Simulation summary

the reaction AlCpI* → AlI* + (Cp)* on Al/Rh-terminated RhAl(110) by harmonic transition-state theory on optB88-vdW//rev-vdW-DF2 (remark: the same calculation in rev-vdW-DF2 missed its lab check on barriers) => base-10 logarithm of the forward reaction rate constant in s⁻¹ at 200 °C 11.0, base-10 logarithm of the forward reaction rate constant in s⁻¹ at 300 °C 11.4, base-10 logarithm of the forward reaction rate constant in s⁻¹ at 400 °C 11.7, log10(k_rev/s⁻¹) at 300 °C, per site at unit coverages 10.5
rhombohedral perovskite AlLaO₃, titanium in an interstitial position (Tiᵢ), in the growth that favours it most, with chemical potentials relative to the elements of -0.29 eV for Ti by r2SCAN with HSE06 band edges (remark: a lower state may be missing; the guest may have taken a host atom's site; not checked against measurements) => charge-state +4 formation energy (E_F at the VB maximum) -6.62 eV, formation energy for E_F in the middle of the band gap 4.01 eV
perovskite compound PbTiO₃, (001) film at +3% biaxial strain, space group Pmc21, pseudocubic axes a ≤ b by r2SCAN+rVV10 (remark: this method missed its lab check; functionals give different space groups; the cell is polar, so this may be a frozen ferroelectric's response; r2SCAN+rVV10 missed a lab check of how strain shifts anatase's soft mode) => a-axis soft-mode frequency 59 cm-1, soft phonon frequency for polarization along b 59 cm-1, ω_soft (E ∥ c) 77 cm-1, soft-mode dielectric strength normalised to the sum over all polar phonons (E ∥ a) 0.80, fraction of the b-axis ionic permittivity due to the soft mode 0.80, soft-mode fraction of the ionic dielectric constant along c 0.69
pristine Ru(0001), Al atom (bonded to 3 N, and to 3 Ru of the surface) of intact adsorbed Al(NMe2)3, coverage 0.99 per nm² by r2SCAN ΔSCF on r2SCAN+rVV10 geometries (remark: its lab check passed, but had no case like this; its calibration, in a metal, may not carry over) => Fermi-referenced Al 2p3/2 XPS binding energy calibrated to a single measured peak 73.37 eV